Simulation summary

| crystal | case | method | remark | theoretical change in E<sub>g</sub> with doping (host-like valence edge to host-like conduction edge) [eV] |
|---|---|---|---|---|
| α-Ga<sub>2</sub>O<sub>3</sub> (R-3c) doped with Hf on 1.56% of the Ga sites (6.5×10²⁰ cm⁻³) | without spin-orbit coupling, periodic arrangement of neutral dopant atoms, undoped bulk r2SCAN cell dimensions | TASK on r2SCAN geometries | the same calculation in HSE06 missed its lab check | 0.040 |